First-principles data

Q: What does HSE give for Ir1 Sb1 Te1 (No. 198)?
A: The lattice constant a is 6.403 Å, the mass per unit volume is 11.17 g/cc, the average nearest-neighbor distance ⟨d<sub>NN</sub>⟩ is 2.650 Å and the mean nearest-neighbour (NN) distance of tellurium for a coordination number of 4 is 2.695 Å.
In experiments on Ir1 Sb1 Te1 (P213), a = 6.397 Å (pyrite type, 298 K, ordered) and the density is 11.2 g/cm³ (pyrite type, 298 K, ordered, X-ray density).

Q: What does HSE give for a sheet of CuB2C8N8?
A: The lattice constant a is 7.192 Å, the lattice parameter b is 13.31 Å and the thickness d from the bottommost to the topmost atom is 9.864 Å.

Q: What does r²SCAN give for Ag3 P1 Se4 (No. 31)?
A: The lattice constant a is 7.961 Å, the lattice parameter b is 7.341 Å and the unit cell dimension c is 6.674 Å.

Q: What does r²SCAN give for the point defect Ti<sub>V</sub> (site 3 of 3) in N2 V1 W1 (No. 156) (1 out of 12)?
A: The lattice constant a is 2.814 Å, the unit cell dimension c is 16.51 Å, the average bond length at the dopant site (6 nearest neighbors) is 2.124 Å and the relative variation of the volume per atom is 0.437 %.

Task: estimate the r²SCAN result for Fe1 Mn1 Si2 (No. 4).
Answer: lattice constant a 4.485 Å, lattice parameter b 4.500 Å and unit cell dimension c 4.499 Å

Task: estimate the GGA-PBEsol result for Ga1 Mg2 (No. 190) (remark: doubtful: the k-mesh, or the interpolation on it, may be too coarse).
Answer: lattice constant a 7.681 Å and unit cell dimension c 6.943 Å
Measurements on it find a = 7.85, c = 6.94 Å (~C22).

Task: estimate the r²SCAN+rVV10 result for Cd1 O4 Sn3 (No. 11).
Answer: lattice constant a 7.352 Å, lattice parameter b 4.014 Å and unit cell dimension c 9.363 Å

Q: What does r²SCAN give for Ga1 Ni2 V1 (No. 123)?
A: The lattice constant a is 2.628 Å, the unit cell dimension c is 6.838 Å, the mass per unit volume is 8.369 g/cc, the average nearest-neighbor distance ⟨d<sub>NN</sub>⟩ is 2.510 Å and the shortest interatomic distance is 2.495 Å.

Q: What does r²SCAN give for Cr1 Pt3 Si4 Y2 (No. 115)?
A: The lattice constant a is 4.079 Å and the unit cell dimension c is 10.25 Å.

Q: What does r²SCAN give for Pd substituting for Cu (site 2 of 2) in PtCu3 (I4/mmm) (1 in 24)?
A: The lattice constant a is 3.720 Å, the unit cell dimension c is 7.315 Å, the average bond length at the dopant site (12 nearest neighbors) is 2.649 Å and the relative variation of the volume per atom is 0.966 %.

Task: estimate the r²SCAN result for Sr2Ag3Zn4Sn (C222).
Answer: lattice constant a 6.288 Å, lattice parameter b 6.311 Å and unit cell dimension c 11.15 Å

Task: estimate the r²SCAN result for Al1 Ge3 La2 Rh4 (No. 115).
Answer: lattice constant a 4.238 Å and unit cell dimension c 10.34 Å